First-principles data

ordered Ge0.25Si0.75O2 in Immm, no. 71, (001) biaxial strain, ε∥ = +1.5%, ε⊥ = 0; DFT (PBEsol); average nearest-neighbor distance 1.799 Å; shortest Ge nearest-neighbour distance 1.883 Å; first-shell Ge bond distance (max.) 1.887 Å
Al9Fe2Ba in P6/mmm, no. 191, (0001) biaxial strain, ε∥ = -1.5%, ε⊥ = 0; DFT (PBE); average nearest-neighbor distance 2.515 Å; shortest Fe nearest-neighbour distance 2.276 Å; first-shell Fe bond distance (max.) 2.543 Å
MnMg2Se3 in C2/m, no. 12, (100) biaxial strain, ε∥ = +2%, ε⊥ = 0; DFT (PBEsol); average nearest-neighbor distance 2.717 Å; shortest Mn nearest-neighbour distance 2.702 Å; first-shell Mn bond distance (max.) 2.755 Å
PtGe2 in Pnnm, no. 58, (001) biaxial strain, ε∥ = +2%, ε⊥ = 0; r2SCAN meta-GGA; average nearest-neighbor distance 2.559 Å; shortest Ge nearest-neighbour distance 2.556 Å; first-shell Ge bond distance (max.) 2.577 Å
Ni4PdCo5 in P3m1, no. 156, (0001) biaxial strain, ε∥ = -2.25%, ε⊥ = 0; DFT (PBEsol); average nearest-neighbor distance 2.411 Å; shortest Ni nearest-neighbour distance 2.402 Å; first-shell Ni bond distance (max.) 2.628 Å
CuInO2 in R-3m, no. 166, fixed LaCuO2 cell; DFT (PBE); average nearest-neighbor distance 2.007 Å; mean distance d_avg of the 6 nearest atoms from the In site 2.436 Å
GeSiO4 in P321, -2.4% biaxial strain in the (0001) plane, other dimensions held; r2SCAN meta-GGA; average nearest-neighbor distance 1.655 Å; shortest Ge nearest-neighbour distance 1.711 Å; first-shell Ge bond distance (max.) 1.739 Å
Co4Hf4Si7 in I4/mmm, +2% uniaxial strain along [001], other dimensions held; DFT (PBEsol); average nearest-neighbor distance 2.458 Å; shortest Hf nearest-neighbour distance 2.682 Å; first-shell Hf bond distance (max.) 3.505 Å
ZrAs2 in Pnma, no. 62, fixed ZrP2 cell; DFT (PBEsol); average nearest-neighbor distance 2.599 Å; avg. 1NN shell distance (As site) 2.664 Å
SnHf2Pb3O9 in Pm, no. 6, fixed Pb3Ti2SnO9 cell; r2SCAN meta-GGA; average nearest-neighbor distance 2.093 Å; avg. 1NN shell distance (Hf site) 2.021 Å
ordered Hg0.5Zn0.5S in P3m1, no. 156, (11-20) biaxial strain, ε∥ = +2%, ε⊥ = 0; DFT (PBEsol); average nearest-neighbor distance 2.411 Å; shortest Zn nearest-neighbour distance 2.345 Å; first-shell Zn bond distance (max.) 2.426 Å
In4GaP3As2 in R3m, +2.4% biaxial strain in the (0001) plane, other dimensions held; DFT (PBEsol); average nearest-neighbor distance 2.554 Å; shortest As nearest-neighbour distance 2.470 Å; first-shell As bond distance (max.) 2.652 Å
ordered In0.75Al0.25P in P-4m2, no. 115, fixed Ga3AlP4 cell; DFT (PBEsol); average nearest-neighbor distance 2.341 Å; mean distance d_avg of the 4 nearest atoms from the In site 2.395 Å
CoCs2Se2 in Ibam, no. 72, (100) biaxial strain, ε∥ = +1.6%, ε⊥ = 0; DFT (PBEsol) (remark: not the ground state); average nearest-neighbor distance 2.875 Å; shortest Co nearest-neighbour distance 2.411 Å; first-shell Co bond distance (max.) 2.411 Å
VTaLi2O6 in R-3, no. 148, fixed Li2TaNbO6 cell; DFT (PBE); average nearest-neighbor distance 1.967 Å; mean distance d_avg of the 6 nearest atoms from the V site 1.914 Å
ordered TiSe0.25S1.75, ultrathin sheet, uniaxial strain εxx = +0.75%, x ∥ shortest lattice vector; DFT (PBEsol) (remark: doubtful: the cells may differ in a second way, such as a distortion that only some of them made, so their differences needn't come from the stated change); average nearest-neighbor distance 2.382 Å; shortest Se nearest-neighbour distance 2.481 Å; first-shell Se bond distance (max.) 2.587 Å; in-plane transverse strain -0.241 %
Al6Ni4HfBa in P6/mmm, no. 191, (0001) biaxial strain, ε∥ = +2.4%, ε⊥ = 0; DFT (PBEsol); average nearest-neighbor distance 2.596 Å; shortest Al nearest-neighbour distance 2.471 Å; first-shell Al bond distance (max.) 2.699 Å
LiNbO3-type ZnSnO3 in R3c, +2% uniaxial strain along [11-20], other dimensions held; DFT (PBEsol); average nearest-neighbor distance 2.021 Å; shortest Sn nearest-neighbour distance 2.060 Å; first-shell Sn bond distance (max.) 2.133 Å
WMoSi4 in P2, +1.6% biaxial strain in the (010) plane, other dimensions held; DFT (PBEsol); average nearest-neighbor distance 2.590 Å; shortest Si nearest-neighbour distance 2.584 Å; first-shell Si bond distance (max.) 2.709 Å
PtSTe in P-6m2, no. 187, fixed TaSTe cell; PBE+D3(BJ); average nearest-neighbor distance 2.597 Å; mean distance d_avg of the 6 nearest atoms from the Pt site 2.597 Å
NiPtCoMn in Pmmm, no. 47, (001) biaxial strain, ε∥ = +4.5%, ε⊥ = 0; DFT (PBE); average nearest-neighbor distance 2.679 Å; shortest Ni nearest-neighbour distance 2.679 Å; first-shell Ni bond distance (max.) 2.725 Å
BN, ultrathin sheet, +1% equibiaxial in-plane strain; DFT (PBEsol); average nearest-neighbor distance 1.461 Å; thickness d from the bottommost to the topmost atom 0.000 Å; shortest B nearest-neighbour distance 1.461 Å; first-shell B bond distance (max.) 1.461 Å
cubic AlLaO3 in Pm-3m, no. 221, uniaxial strain ∥ [110]: +3%, transverse dimensions constant; DFT (PBEsol); average nearest-neighbor distance 2.053 Å; shortest La nearest-neighbour distance 2.667 Å; first-shell La bond distance (max.) 2.747 Å
BiSn5 in R-3m, no. 166, fixed In5Bi cell; DFT (PBE); average nearest-neighbor distance 3.122 Å; avg. 1NN shell distance (Sn site) 3.316 Å